Relaxed structures from a DFT study of Cu on Si's site at the Si core of the Lomer edge dislocation in SiC (F-43m)

They can include metastable forms and reference structures, such as a clean host or a free molecule. Learned potentials proposed many of the starting structures, and made any amorphous part.

The defect in the dipole's cell (C280CuSi279, charge -1, net moment 2 μB), relaxed in r2SCAN:
560
Lattice="15.3561 -15.482 -1.5404 15.3562 15.482 1.5401 0 0 12.3218" pbc="T T T"
Si 15.311 -13.824 0
C 13.912 -12.659 0
C 16.965 -12.729 0
Si 15.746 -9.4 0
Si 18.822 -9.444 0
Si 12.742 -9.323 0
Si 9.733 -9.209 0
C 20.43 -8.353 0
C 14.277 -8.264 0
C 17.312 -8.303 0
C 8.19 -8.196 0
C 11.273 -8.209 0
Si 6.652 -5.163 0
Si 9.729 -5.163 0
Si 12.737 -5.073 0
Si 15.733 -4.991 0
Si 18.82 -4.95 0
Si 21.965 -4.88 0
Si 25.12 -4.88 0
C 8.19 -4.177 0
C 5.18 -4.062 0
C 11.198 -4.057 0
C 14.165 -3.904 0
C 17.215 -3.858 0
C 20.34 -3.788 0
C 26.748 -3.793 0
C 23.544 -3.693 0
Si 7.037 -1.039 0
Si 9.336 -1.038 0
Si 4.176 -0.681 0.001
Si 12.197 -0.676 0
Si 1.124 -0.586 0.001
Si 15.25 -0.582 0
Si 18.355 -0.514 0
Si 28.73 -0.519 0.001
Si 21.552 -0.362 0
Si 25.536 -0.366 0.002
C 15.064 -14.915 1.538
Si 14.072 -11.572 1.544
Si 17.117 -11.634 1.543
C 18.756 -10.561 1.542
C 15.661 -10.492 1.536
C 12.678 -10.377 1.542
Si 8.192 -7.185 1.541
Si 11.278 -7.189 1.542
Si 14.29 -7.199 1.543
Si 17.323 -7.197 1.547
Si 20.43 -7.204 1.542
Si 23.541 -7.207 1.541
C 6.643 -6.178 1.54
C 9.737 -6.177 1.541
C 12.779 -6.117 1.54
C 15.788 -6.08 1.54
C 18.867 -6.072 1.54
C 21.988 -6.034 1.54
Si 8.189 -3.175 1.54
Si 5.252 -3.019 1.54
Si 11.125 -3.015 1.54
Si 14.042 -2.821 1.54
Si 17.097 -2.757 1.54
Si 20.26 -2.663 1.538
Si 26.831 -2.668 1.54
Si 23.546 -2.537 1.54
C 6.772 -2.05 1.54
C 9.604 -2.047 1.54
C 3.931 -1.764 1.54
C 12.445 -1.756 1.54
C 15.464 -1.667 1.539
C 18.56 -1.608 1.539
C 28.527 -1.617 1.54
C 21.774 -1.476 1.538
C 25.313 -1.484 1.54
Si 6.229 1.435 1.54
Si 10.137 1.437 1.54
Si 3.043 1.595 1.54
Si 13.326 1.599 1.54
Si 16.417 1.663 1.54
Si 19.439 1.759 1.54
Si 27.646 1.753 1.54
Si 22.255 2.087 1.54
Si 24.833 2.084 1.54
C 8.187 2.41 1.54
C 4.776 2.654 1.54
C 11.594 2.657 1.54
C 14.761 2.759 1.54
C 17.815 2.831 1.54
C 20.7 3.049 1.54
C 26.386 3.045 1.54
C 23.544 3.322 1.54
Si 6.617 5.946 1.54
Si 9.75 5.946 1.54
Si 12.902 6.04 1.54
Si 15.984 6.085 1.54
Si 18.995 6.162 1.54
Si 22.005 6.274 1.54
C 8.186 7.111 1.54
C 11.298 7.129 1.54
C 14.417 7.177 1.54
C 17.455 7.217 1.54
C 20.462 7.274 1.54
Si 18.998 10.408 1.54
Si 12.91 10.533 1.54
Si 16 10.492 1.54
C 14.517 11.619 1.54
C 17.568 11.572 1.54
Si 15.307 -13.825 3.079
C 13.893 -12.679 3.07
C 16.968 -12.738 3.075
Si 15.741 -9.403 3.102
Si 18.817 -9.441 3.087
Si 12.744 -9.324 3.087
Si 9.734 -9.209 3.082
C 20.43 -8.351 3.082
C 14.276 -8.262 3.081
C 17.311 -8.301 3.088
C 8.19 -8.196 3.081
C 11.273 -8.21 3.082
Si 6.653 -5.163 3.081
Si 9.73 -5.163 3.081
Si 12.738 -5.071 3.08
Si 15.736 -4.989 3.082
Si 18.83 -4.939 3.077
Si 21.968 -4.877 3.08
Si 25.122 -4.879 3.081
C 8.19 -4.178 3.081
C 5.181 -4.062 3.081
C 11.197 -4.056 3.079
C 14.166 -3.902 3.079
C 17.218 -3.854 3.077
C 20.347 -3.779 3.074
C 26.749 -3.792 3.08
C 23.546 -3.691 3.08
Si 7.037 -1.04 3.081
Si 9.337 -1.039 3.081
Si 4.176 -0.681 3.08
Si 12.197 -0.677 3.081
Si 1.124 -0.586 3.08
Si 15.25 -0.583 3.081
Si 18.356 -0.515 3.08
Si 28.73 -0.519 3.079
Si 21.552 -0.364 3.08
Si 25.536 -0.367 3.079
C 5.895 0.375 3.081
C 10.476 0.379 3.081
C 2.798 0.508 3.079
C 13.575 0.517 3.08
C 16.664 0.578 3.08
C 19.76 0.675 3.08
C 27.316 0.662 3.077
C 22.723 1.069 3.08
C 24.36 1.066 3.08
Si 8.183 3.579 3.081
Si 4.9 3.762 3.082
Si 11.465 3.762 3.081
Si 14.607 3.851 3.081
Si 17.658 3.918 3.081
Si 20.61 4.1 3.081
Si 26.481 4.097 3.082
Si 23.546 4.287 3.081
C 6.594 4.783 3.081
C 9.777 4.784 3.081
C 12.97 4.922 3.081
C 16.066 4.993 3.081
C 19.054 5.108 3.081
C 22.014 5.269 3.081
C 25.075 5.268 3.081
Si 11.295 8.279 3.081
Si 14.406 8.289 3.081
Si 17.445 8.285 3.081
Si 20.461 8.294 3.081
C 9.743 9.446 3.081
C 12.864 9.406 3.081
C 15.944 9.398 3.081
C 18.955 9.362 3.08
Si 14.635 12.721 3.08
Si 17.691 12.657 3.08
C 16.267 13.805 3.081
C 15.619 -10.582 4.539
C 15.064 -14.913 4.62
Si 14.063 -11.585 4.615
Si 17.106 -11.632 4.629
C 18.751 -10.557 4.625
C 12.672 -10.385 4.62
Si 8.193 -7.185 4.622
Si 11.283 -7.191 4.624
Si 14.305 -7.198 4.626
Si 17.345 -7.18 4.636
Si 20.435 -7.197 4.623
Si 23.545 -7.205 4.621
C 6.644 -6.178 4.621
C 9.739 -6.178 4.621
C 12.78 -6.112 4.616
C 15.796 -6.071 4.617
C 18.886 -6.046 4.605
C 21.995 -6.031 4.62
Si 8.19 -3.175 4.621
Si 5.252 -3.019 4.621
Si 11.126 -3.017 4.621
Si 14.042 -2.822 4.621
Si 17.099 -2.759 4.62
Si 20.261 -2.664 4.619
Si 26.832 -2.667 4.62
Si 23.547 -2.536 4.62
C 6.772 -2.05 4.621
C 9.604 -2.048 4.621
C 3.931 -1.763 4.621
C 12.445 -1.756 4.62
C 15.465 -1.668 4.62
C 18.561 -1.609 4.62
C 28.528 -1.615 4.62
C 21.775 -1.477 4.62
C 25.316 -1.482 4.62
Si 6.228 1.436 4.622
Si 10.137 1.437 4.621
Si 3.045 1.593 4.62
Si 13.326 1.598 4.621
Si 16.417 1.662 4.621
Si 27.641 1.748 4.615
Si 19.438 1.758 4.621
Si 22.253 2.085 4.62
Si 24.83 2.084 4.62
C 8.187 2.41 4.621
C 4.776 2.655 4.622
C 11.594 2.656 4.621
C 14.761 2.758 4.621
C 17.814 2.831 4.621
C 20.699 3.049 4.621
C 26.381 3.042 4.62
C 23.541 3.321 4.62
Si 6.616 5.947 4.623
Si 9.75 5.947 4.621
Si 12.902 6.04 4.621
Si 15.984 6.085 4.621
Si 18.995 6.162 4.621
Si 22.005 6.274 4.621
C 8.187 7.112 4.621
C 11.299 7.129 4.621
C 14.418 7.177 4.621
C 17.455 7.217 4.621
C 20.462 7.274 4.621
Si 18.999 10.408 4.621
Si 12.911 10.533 4.621
Si 16.001 10.492 4.621
C 14.517 11.619 4.621
C 17.569 11.572 4.621
Si 15.307 -13.823 6.161
C 13.9 -12.672 6.161
C 16.963 -12.738 6.161
Cu 15.83 -9.4 6.16
Si 18.808 -9.413 6.161
Si 12.762 -9.333 6.161
Si 9.733 -9.21 6.161
C 20.454 -8.349 6.161
C 8.188 -8.197 6.161
C 11.272 -8.215 6.161
C 14.214 -8.211 6.161
C 17.424 -8.19 6.161
Si 6.653 -5.163 6.161
Si 9.731 -5.163 6.161
Si 12.74 -5.075 6.161
Si 15.737 -4.99 6.161
Si 18.83 -4.945 6.161
Si 21.97 -4.877 6.161
Si 25.123 -4.879 6.161
C 8.19 -4.178 6.161
C 5.18 -4.061 6.161
C 11.199 -4.057 6.161
C 14.166 -3.903 6.161
C 17.219 -3.855 6.161
C 20.347 -3.782 6.161
C 26.75 -3.791 6.161
C 23.548 -3.69 6.161
Si 7.037 -1.039 6.161
Si 9.337 -1.039 6.161
Si 4.176 -0.68 6.161
Si 12.198 -0.677 6.161
Si 1.124 -0.585 6.161
Si 15.25 -0.583 6.161
Si 18.356 -0.516 6.161
Si 28.731 -0.517 6.16
Si 21.552 -0.364 6.161
Si 25.538 -0.365 6.161
C 5.895 0.375 6.161
C 10.476 0.379 6.161
C 2.798 0.509 6.161
C 13.575 0.517 6.161
C 16.664 0.578 6.161
C 19.76 0.674 6.161
C 27.318 0.664 6.16
C 22.723 1.069 6.161
C 24.359 1.066 6.161
Si 8.182 3.58 6.161
Si 4.894 3.768 6.164
Si 11.465 3.762 6.161
Si 14.607 3.851 6.161
Si 17.657 3.918 6.161
Si 20.609 4.1 6.161
Si 26.478 4.096 6.161
Si 23.544 4.286 6.161
C 6.595 4.784 6.162
C 9.778 4.785 6.161
C 12.971 4.922 6.161
C 16.066 4.993 6.161
C 19.053 5.108 6.161
C 22.013 5.269 6.161
C 25.072 5.266 6.161
Si 11.297 8.279 6.161
Si 14.407 8.289 6.161
Si 17.446 8.285 6.161
Si 20.462 8.294 6.161
C 9.746 9.447 6.161
C 12.866 9.407 6.161
C 15.945 9.398 6.161
C 18.955 9.362 6.161
Si 14.636 12.722 6.161
Si 17.691 12.658 6.161
C 16.267 13.807 6.161
C 15.064 -14.913 7.702
Si 14.064 -11.584 7.708
Si 17.106 -11.632 7.693
C 18.75 -10.557 7.696
C 12.672 -10.385 7.703
Si 8.193 -7.185 7.7
Si 11.283 -7.191 7.698
Si 14.304 -7.198 7.696
Si 17.344 -7.18 7.686
Si 20.435 -7.197 7.699
Si 23.545 -7.205 7.7
C 6.644 -6.178 7.701
C 9.739 -6.178 7.701
C 12.78 -6.112 7.706
C 15.796 -6.072 7.704
C 18.886 -6.046 7.717
C 21.995 -6.03 7.702
Si 8.19 -3.175 7.701
Si 5.252 -3.019 7.701
Si 11.126 -3.017 7.701
Si 14.042 -2.822 7.701
Si 17.099 -2.759 7.701
Si 20.261 -2.664 7.702
Si 26.832 -2.666 7.701
Si 23.548 -2.536 7.701
C 6.772 -2.05 7.701
C 9.604 -2.048 7.701
C 3.93 -1.763 7.701
C 12.445 -1.756 7.701
C 15.465 -1.668 7.702
C 18.561 -1.608 7.702
C 28.528 -1.615 7.701
C 21.775 -1.477 7.702
C 25.316 -1.482 7.701
Si 6.227 1.437 7.701
Si 10.137 1.437 7.701
Si 3.042 1.595 7.701
Si 13.326 1.598 7.701
Si 16.417 1.662 7.701
Si 19.438 1.758 7.701
Si 27.644 1.752 7.701
Si 22.253 2.085 7.701
Si 24.83 2.083 7.701
C 8.187 2.411 7.701
C 4.774 2.655 7.701
C 11.594 2.657 7.701
C 14.761 2.758 7.701
C 17.814 2.83 7.701
C 20.699 3.049 7.701
C 26.381 3.042 7.701
C 23.541 3.321 7.701
Si 9.754 5.948 7.701
Si 6.623 5.952 7.701
Si 12.903 6.04 7.701
Si 15.984 6.085 7.701
Si 18.995 6.162 7.701
Si 22.004 6.274 7.701
C 8.196 7.112 7.701
C 11.302 7.13 7.701
C 14.419 7.177 7.701
C 17.455 7.217 7.701
C 20.462 7.274 7.701
Si 18.999 10.409 7.701
Si 12.912 10.534 7.701
Si 16.001 10.492 7.701
C 14.518 11.62 7.701
C 17.569 11.573 7.701
C 15.618 -10.582 7.782
Si 15.307 -13.825 9.243
C 16.968 -12.739 9.247
Si 15.741 -9.404 9.22
Si 18.817 -9.441 9.234
Si 12.743 -9.324 9.235
Si 9.734 -9.209 9.24
C 20.43 -8.351 9.24
C 14.276 -8.262 9.241
C 17.311 -8.301 9.234
C 8.19 -8.196 9.241
C 11.273 -8.21 9.241
Si 6.652 -5.163 9.241
Si 9.73 -5.163 9.241
Si 12.737 -5.071 9.242
Si 15.736 -4.989 9.239
Si 18.83 -4.939 9.245
Si 21.968 -4.877 9.242
Si 25.122 -4.879 9.241
C 8.19 -4.178 9.241
C 5.18 -4.061 9.241
C 11.197 -4.056 9.243
C 14.166 -3.902 9.243
C 17.218 -3.854 9.244
C 20.347 -3.779 9.247
C 26.749 -3.792 9.242
C 23.547 -3.691 9.242
Si 7.037 -1.039 9.241
Si 9.337 -1.038 9.241
Si 4.176 -0.68 9.242
Si 12.197 -0.677 9.241
Si 1.124 -0.585 9.242
Si 15.25 -0.583 9.241
Si 18.355 -0.515 9.242
Si 28.731 -0.517 9.242
Si 21.551 -0.364 9.242
Si 25.538 -0.365 9.242
C 5.895 0.375 9.241
C 10.476 0.379 9.242
C 2.797 0.509 9.242
C 13.575 0.517 9.242
C 16.663 0.578 9.242
C 19.76 0.675 9.242
C 27.318 0.664 9.243
C 22.723 1.069 9.242
C 24.359 1.066 9.242
Si 8.182 3.58 9.241
Si 4.894 3.768 9.239
Si 11.465 3.762 9.241
Si 14.607 3.851 9.241
Si 17.657 3.918 9.241
Si 20.609 4.1 9.241
Si 26.478 4.096 9.241
Si 23.544 4.286 9.241
C 6.594 4.784 9.241
C 9.778 4.785 9.241
C 12.97 4.922 9.241
C 16.066 4.993 9.241
C 19.053 5.108 9.241
C 22.013 5.269 9.241
C 25.072 5.266 9.242
Si 11.297 8.279 9.241
Si 14.407 8.289 9.241
Si 17.445 8.285 9.241
Si 20.462 8.294 9.241
C 9.746 9.448 9.242
C 12.866 9.407 9.242
C 15.945 9.398 9.241
C 18.955 9.362 9.241
Si 14.636 12.723 9.241
Si 17.691 12.659 9.241
C 16.267 13.808 9.242
C 13.893 -12.679 9.252
C 15.064 -14.915 10.784
Si 14.072 -11.572 10.778
Si 17.117 -11.634 10.779
C 18.756 -10.561 10.78
C 15.661 -10.492 10.786
C 12.678 -10.377 10.78
Si 8.192 -7.185 10.781
Si 11.277 -7.189 10.78
Si 14.29 -7.199 10.779
Si 17.323 -7.197 10.775
Si 20.43 -7.204 10.78
Si 23.541 -7.207 10.781
C 6.643 -6.178 10.782
C 9.737 -6.177 10.782
C 12.779 -6.117 10.782
C 15.788 -6.08 10.781
C 18.867 -6.072 10.782
C 21.988 -6.034 10.781
Si 8.189 -3.175 10.782
Si 5.252 -3.019 10.782
Si 11.125 -3.015 10.782
Si 14.042 -2.821 10.782
Si 17.097 -2.757 10.782
Si 20.26 -2.663 10.784
Si 26.832 -2.667 10.782
Si 23.546 -2.536 10.782
C 6.772 -2.05 10.782
C 9.603 -2.047 10.782
C 3.93 -1.763 10.782
C 12.445 -1.756 10.782
C 15.464 -1.667 10.782
C 18.56 -1.608 10.783
C 28.528 -1.615 10.782
C 21.774 -1.476 10.784
C 25.315 -1.482 10.782
Si 6.228 1.436 10.781
Si 10.137 1.437 10.782
Si 3.045 1.593 10.782
Si 13.326 1.599 10.782
Si 16.417 1.663 10.782
Si 27.641 1.748 10.787
Si 19.438 1.759 10.782
Si 22.253 2.086 10.782
Si 24.83 2.084 10.782
C 8.187 2.41 10.781
C 4.776 2.655 10.78
C 11.594 2.657 10.782
C 14.761 2.758 10.782
C 17.814 2.831 10.782
C 20.699 3.049 10.782
C 26.381 3.042 10.782
C 23.541 3.321 10.782
Si 6.616 5.947 10.78
Si 9.75 5.947 10.781
Si 12.902 6.04 10.782
Si 15.984 6.085 10.782
Si 18.995 6.162 10.781
Si 22.005 6.274 10.781
C 8.187 7.112 10.781
C 11.299 7.129 10.782
C 14.418 7.177 10.782
C 17.455 7.217 10.782
C 20.462 7.274 10.782
Si 18.998 10.409 10.782
Si 12.911 10.534 10.782
Si 16 10.492 10.782
C 14.517 11.62 10.782
C 17.568 11.573 10.782
C 5.895 0.375 12.322
C 10.476 0.379 12.322
C 2.798 0.508 12.324
C 13.575 0.518 12.322
C 16.663 0.579 12.322
C 19.76 0.675 12.322
C 27.316 0.661 12.325
C 22.723 1.071 12.322
C 24.36 1.067 12.322
Si 8.183 3.579 12.322
Si 4.9 3.762 12.321
Si 11.465 3.762 12.322
Si 14.607 3.851 12.322
Si 17.658 3.918 12.322
Si 20.61 4.101 12.322
Si 26.481 4.097 12.32
Si 23.546 4.287 12.322
C 6.594 4.783 12.321
C 9.777 4.784 12.322
C 12.97 4.922 12.322
C 16.066 4.993 12.322
C 19.054 5.108 12.322
C 22.014 5.269 12.322
C 25.075 5.268 12.322
Si 11.295 8.279 12.322
Si 14.406 8.289 12.322
Si 17.445 8.285 12.322
Si 20.461 8.294 12.322
C 9.743 9.446 12.322
C 12.864 9.406 12.322
C 15.944 9.398 12.322
C 18.955 9.362 12.322
Si 14.635 12.722 12.322
Si 17.691 12.658 12.322
C 16.267 13.807 12.322
